First-principles data

dried amorphous SiO$_{2}$ surface with strained, exposed Si and a free OH density of 1.4 nm⁻², Si atom (in Cl3Si; bonded to 3 Cl, and to O of the surface) of reacted SiHCl3 (split into Cl3Si (on O) and H (on Si)), coverage 0.69 × 10¹⁴ cm⁻² by HSE06 ΔSCF on r2SCAN+rVV10 geometries (remark: its lab check passed, but had no case like this; one small patch, and a learned potential made the glass; the surface is metastable, as it has a lower form; other products may be lower) => E$_{B}$(Si 2p3/2) (adsorbate-free surface E$_{vac}$ = 0, calibrated to one experimental line) 109.41 eV, Si 2p3/2 binding energy shift relative to the substrate peak 0.56 eV